crystal, space group, system, functional, acceptor-related photoluminescence bandwidth (room temperature) [eV], Huang–Rhys parameter S of the defect center
Sr2PI, "R-3m, #166", Rb at the Sr position, "the study of a defect (r2SCAN, along one configuration coordinate)", 0.30, 15.0
Ag2CdGeS4, "Pmn21, #31", Pd at the Ag position, "the study of a defect (r2SCAN+rVV10, along one configuration coordinate)", 0.25, 6.1